Calculated properties

SiBr* + H* -> HBr* + Si* step on the Mo(321) slab | rev-vdW-DF2 (remark: this method missed its lab check; probably too high; only an estimate, as no saddle converged) | energy barrier measured from the isolated adsorbed reactants: 2.01 eV